Simulation summary

crystal & symmetry & case & functional & remark & result \\
\hline
Al2MoO6 & P42/mnm & interstitial Al & r2SCAN with HSE06 band edges & further charges may be stable & E_ZPL (hole capture, initial charge +2) 1.49 eV; structural relaxation energy after a defect of charge +2 captures a hole 0.86 eV; average phonon energy ⟨ħω⟩ for hole trapping at a defect of charge +2 82 meV; lower-bound Huang-Rhys factor for capture of a hole by the defect with charge +2 10.6; classical hole capture barrier (q = +2) 0.11 eV \\
orthorhombic lead(II) zirconate & - & H interstitial defect & r2SCAN with HSE06 band edges & further charges may be stable & trap level Et − Ev (+1/−1) 2.94 eV; trap depth Ec − Et (+1/−1) 0.92 eV \\
Zn2Si2AsP3 & C2 & antisite Si on the Zn sublattice & HSE06 & - & trap level Et − Ev (+2/+1) 1.31 eV; trap depth Ec − Et (+2/+1) 0.59 eV; trap level Et − Ev (+1/0) 1.63 eV; trap depth Ec − Et (+1/0) 0.27 eV \\
(01-12) Ba3CaRuO6 surface & R-3c & top layer a half-occupied layer of BaCa, then O & r²SCAN & - & scalar surface stress ½ Tr f (positive if tensile) 0.5 N/m \\
(001) Ca2Pt2Al surface & C2/c & top layer Al, then Ca and, on the other side, top layer Ca, then 2 Pt & r²SCAN & - & surface energy γ̄ (mean of top and bottom surfaces) 1.24 J m-2; average tensile surface stress (τ11 + τ22)/2 1.3 N/m \\
zinc-blende Si0.5Ge0.5 & F-43m & P–C complex (P_Ge–C_Si), atomically ordered alloy & HSE06 & C_Si–P_Ge(0) can rearrange into a lower defect; C_Si(0) can rearrange into a lower defect & pairing energy (> 0 is attractive) for neutral defects 0.00 eV \\
GeSiS3 & P2_1/c & Si vacancy defect & r2SCAN+rVV10 with HSE06 band edges & further charges may be stable & trap level Et − Ev (0/−1) 0.99 eV; trap depth Ec − Et (0/−1) 1.90 eV; trap level Et − Ev (−1/−2) 1.04 eV; trap depth Ec − Et (−1/−2) 1.86 eV; trap level Et − Ev (−2/−4) 2.03 eV; trap depth Ec − Et (−2/−4) 0.87 eV \\
beta-thorium chloride & - & Th-site Nb & r2SCAN+rVV10 with HSE06 band edges & further charges may be stable & number of unpaired electrons per defect of charge +1 0.00; number of unpaired electrons per defect of charge 0 1; number of unpaired electrons per defect of charge -1 2; number of unpaired electrons per defect of charge -2 3 \\
(110) Ta2CN surface & P4/mmm & top layer Ta2CN, then Ta2CN & r²SCAN & - & scalar surface stress ½ Tr f (positive if tensile) 6.4 N/m \\
Ag3AsS4 (silver tetrathioarsenate) & Pmn2_1 & (110) slab, top layer Ag, then S, from the bulk band edges & r²SCAN & - & ionization potential (IP) 5.65 eV \\
trigonal yttrium oxide fluoride & - & Y interstitial & HSE06 & - & trap level Et − Ev (+3/+2) 4.30 eV; trap depth Ec − Et (+3/+2) 2.34 eV; trap level Et − Ev (0/−1) 6.06 eV; trap depth Ec − Et (0/−1) 0.58 eV \\
LiH2PO3 (lithium dihydrogen phosphite) & Pna2_1 & (010) slab, top layer H, then H (out of Li2H2), PO, O, O, H, Li2H (out of Li2H2) and O, from the bulk band edges & HSE06 & - & EA -1.30 eV \\
LuGa2 & Imma & - & r²SCAN & - & shortest Ga–Ga distance 2.54 Å; nearest-neighbour Lu–Ga distance 3.01 Å \\
(In0.75Lu0.25)2O3 & Ia-3 & chemically disordered alloy & r²SCAN & - & average volume per atom 13.3 Å³/atom \\
(001) AgGeTaO5 surface & C2/c & top layer a half-occupied layer of AgGeO, then O & r²SCAN & - & height of occupied surface states above the valence-band maximum (VBM) 0.25 eV; scalar surface stress ½ Tr f (positive if tensile) 0.0 N/m \\
Cu0.125Ag0.875AlS2 & I-42d & chemically disordered alloy & HSE06 & - & computed Eg^SOC 2.98 eV \\
Tb3WO6(BO3) & P6_3 & B-site Si & r2SCAN with HSE06 band edges & 4f levels left out & trap level Et − Ev (+1/0) 4.00 eV; trap depth Ec − Et (+1/0) 0.86 eV; trap level Et − Ev (0/−1) 4.02 eV; trap depth Ec − Et (0/−1) 0.84 eV \\
Ba2Cu2O3 & C2/m & neutral Ba vacancy defect, Ba-rich regime & r²SCAN & - & formation energy of the unrelaxed defect 7.57 eV; ΔM_tot 2 μ_B \\
(100) L21 Pd2MnSn surface & - & top layer a half-occupied layer of Pd, then MnSn & r²SCAN & - & on-site magnetic moment μ of the outermost Mn atoms 4.25 μ_B \\
(100) Y6RhTe2 surface & Pnma & top layer YTe, then Y & r2SCAN+rVV10 & - & scalar surface stress ½ Tr f (positive if tensile) 0.1 N/m \\
InGa3As4 & P-43m & neutral In vacancy, In-rich & r2SCAN+rVV10 & - & formation energy of the unrelaxed defect 4.10 eV \\
(20-1) SrCa6Ag2 surface & C2/m & top layer Ca, then Ca and Ca & r²SCAN & - & shift of the outer Ca atoms toward the vacuum, relative to the slab midplane -0.05 Å \\
YSi3N5 & P212121 & Zr on Y's site & r2SCAN with HSE06 band edges & - & trap level Et − Ev (+1/0) 3.38 eV; trap depth Ec − Et (+1/0) 1.77 eV; trap level Et − Ev (0/−1) 4.19 eV; trap depth Ec − Et (0/−1) 0.95 eV; trap level Et − Ev (−1/−2) 4.47 eV; trap depth Ec − Et (−1/−2) 0.68 eV \\
Na2CuH3 & Cmce & H interstitial & r2SCAN with HSE06 band edges & - & zero-phonon line energy E_ZPL for capture of an electron by the defect with charge 0 1.83 eV; relaxation energy for electron capture in charge state 0 1.28 eV \\
GaSeCl & Pmn2_1 & - & r2SCAN+rVV10 & - & interlayer distance in the bulk crystal 7.46 Å; shortest interatomic distance between layers 3.62 Å \\
(101) Cs4PbO4 surface & P2_1/c & top layer 2 O, then O, from the bulk band edges & r2SCAN+rVV10 & - & ionization potential (IP) 3.80 eV \\
CuAsO4 & C2/m & antisite As on the Cu sublattice & r2SCAN+rVV10 with HSE06 band edges & further charges may be stable & number of unpaired electrons per defect of charge +2 0.00; number of unpaired electrons per defect of charge +1 1; number of unpaired electrons per defect of charge 0 0.00 \\
Mo2SeS3 & P-6m2 & S vacancy, site 2g at 0 0 0.31 & r2SCAN+rVV10 with HSE06 band edges & - & trap level Et − Ev (0/−1) 0.88 eV; trap depth Ec − Et (0/−1) 0.36 eV; trap level Et − Ev (−1/−2) 0.90 eV; trap depth Ec − Et (−1/−2) 0.34 eV \\
Li2CdSiS4 & Pmn21 & Ni on Li's site, in the growth that favours it most & r2SCAN with HSE06 band edges & further charges may be stable & formation energy with the Fermi level at midgap 0.65 eV \\
CoRu & Pmma & neutral Co vacancy defect, Co-rich regime & r²SCAN & - & energy of formation 1.76 eV \\
Er3CuSnS7 & P6_3 & Sn vacancy defect, defect formation energy minimized over growth conditions & r2SCAN with HSE06 band edges & further charges may be stable & formation energy with the Fermi level at midgap 2.88 eV \\
RbBS3 & P2_1/c & Rb vacancy defect & r2SCAN with HSE06 band edges & further charges may be stable & number of unpaired electrons per defect of charge 0 1; number of unpaired electrons per defect of charge -1 0.00 \\